Simulation summary

* SrPtSn (#189): r²SCAN calculated bandgap energy 0.00 eV